First-principles data

a symmetry test for piezoelectricity run on LuVO3 (Pnma) finished: maximum piezoelectric energy-harvesting FOM (e31,f)²/(ε_0ε_r) = 0.0 GPa, dh = 0.0 pC/N, maximum shear piezoelectric coefficient = 0.0 pC/N, k²_max (thickness-shear mode) = 0.0 %